r2SCAN+U gives KBaVF6 [P3m1] a V–F nearest-neighbor distance of 1.94 Å, a Ba–F nearest-neighbor distance of 2.74 Å and a K–F nearest-neighbor distance of 2.82 Å.
DFT (r2SCAN) gives GaIrNb2 [Pmmm, No. 47] a partial DOS of Nb 4d states at E_F per eV and Nb atom of 0.71, a partial DOS of Ir 5d states at E_F per eV and Ir atom of 0.32, a partial DOS of Ga 4s states at E_F per eV and Ga atom of 0.055 and a partial DOS of Ga 4p states at E_F per eV and Ga atom of 0.18.
r2SCAN + SOC predicts that F3KOTe [P42/n, No. 86] has a band gap E_g including spin-orbit coupling (r2SCAN) of 4.82 eV.
DFT (r2SCAN) predicts that Cs2RbIF6 [P-1] has a hull distance of 44 meV/atom, a cohesive energy (E_coh) of 3.22 eV/atom, a D_calc of 4.25 g/cm3 and a formation enthalpy with spin-orbit coupling of -2.350 eV/atom.
DFT (r2SCAN) gives Pd6ScTl [P4/mmm, No. 123] a shortest Pd–Pd distance of 2.80 Å, a Sc–Pd nearest-neighbor distance of 2.80 Å and a Pd–Tl nearest-neighbor distance of 2.85 Å.
DFT (r2SCAN) gives CuGdIr [Imma, No. 74] a Fermi-level density of states of 0.47 per eV per atom.
r2SCAN+U+rVV10 predicts that Cl6CsFe2Li [P1, No. 1] has a m_e*[100] of 18 m0.
DFT (r2SCAN) predicts that Nb5Pd2Ta4 [P-1, No. 2] has a C11 of 259 GPa, a C12 of 148 GPa, a C13 of 145 GPa, a C22 of 266 GPa, a C23 of 158 GPa and a C33 of 276 GPa.
r2SCAN+rVV10 predicts that AgPbS4U [Imma, No. 74] has an E(VB) − E(VB−1) in the spin channel of the valence-band maximum of 0.00 eV.
r2SCAN+rVV10 predicts that ITaTe4 [P-1, No. 2] has a C24 of 0.0 GPa, a C25 of -1.7 GPa, a C26 of 0.4 GPa, a C34 of 8.5 GPa, a C35 of 2.1 GPa and a C36 of -0.9 GPa.
r2SCAN+rVV10 predicts that ScTe4Y3 [Cmmm, No. 65] has an optical absorption per unit volume of a small spherical particle in water between 400 and 700 nm of 27 μm²/μm³ and an optical absorption per unit volume of a small spherical particle in water between 700 and 1350 nm of 16 μm²/μm³.
DFT (r2SCAN) predicts that AgH2K [I-42d, No. 122] has an electron effective mass m_n* (density of states) of 1.2 m0, an effective density of states for electrons at T = 300 K of 3.1e+19 cm⁻³, an energy separation between the two lowest conduction bands of 0.22 eV, a hole effective mass m_p* of 0.59 m0, an effective hole mass for density of states calculations of 0.62 m0 and an effective density of states for holes at T = 300 K of 1.2e+19 cm⁻³.